{"formula": "bare monoclinic-phase HfO2 (001) substrate", "case": "F atom (bonded to W, and to 2 Hf of the surface; one of 2 alike) of intact adsorbed WF6, adsorbed at a surface density of 0.95 × 10¹⁴ per cm²", "xc": "r²SCAN ΔSCF on r²SCAN+rVV10 geometries", "remark": "its lab check passed, but had no case like this; the surface is metastable, as it has a lower form; at best metastable, as a reacted form is lower; a bond of the surface opens", "F 1s core ionization energy (relative to the vacuum level of the surface with no adsorbate, calibrated using one experimental peak) [eV]": 691.98}
{"formula": "hydroxylated monoclinic ZrO2(-111), with 4.5 bridging OH per nm²", "case": "F atom (bonded to B, and to Zr of the surface; accepting an H bond from O; one of 2 alike) of intact adsorbed BF3, coverage 0.75 per nm²", "xc": "r²SCAN ΔSCF on r²SCAN+rVV10 geometries", "remark": "its lab check passed, but had no case like this; a bond of the surface opens", "F 1s core ionization energy (relative to the vacuum level of the surface with no adsorbate, calibrated using one experimental peak) [eV]": 691.12}